P on Si's site next to a vacancy of Zr in ZrSiO4 in I41/amd (charge 0, spin 1/2, about C1 symmetry, nucleus: P with 4 O at 1.50 to 1.57 Å, part of the defect, 3.28 Å from the atom with the most spin) was studied in HSE06 (remark: this charge is never the stable one; the isotropic part lacks core polarization), where its smallest-magnitude principal value of the ³¹P hyperfine tensor equals 0.63 MHz, its ³¹P A-tensor principal component of second-largest magnitude equals -1.49 MHz and its largest-magnitude eigenvalue of A(³¹P) equals -1.66 MHz.
Within HSE06, a P-on-In antisite complexed with a substitutional N impurity at the P site in indium(III) phosphide (InP) (charge +1, spin 1/2, about C3v symmetry, nucleus: P with 4 In at 2.55 to 2.56 Å, 3.71 Å from the atom with the most spin, mean of 3 alike) (remark: this charge is never the stable one; the isotropic part lacks core polarization) is found to have a smallest-magnitude principal value of the ³¹P hyperfine tensor of 0.76 MHz, a ³¹P A-tensor principal component of second-largest magnitude of 0.88 MHz and a largest-magnitude eigenvalue of A(³¹P) of 28.3 MHz.
Within HSE06, a P vacancy complexed with a substitutional Mg impurity at the Ga site in gallium(III) phosphide (GaP) (charge -3, spin 1/2, about Cs symmetry, nucleus: P with 4 Ga at 2.36 to 2.38 Å, 6.27 Å from the atom with the most spin, mean of 2 alike) (remark: the isotropic part lacks core polarization) is found to have a smallest-magnitude principal value of the ³¹P hyperfine tensor of 32.8 MHz, a ³¹P A-tensor principal component of second-largest magnitude of 33.3 MHz and a largest-magnitude eigenvalue of A(³¹P) of 52.7 MHz.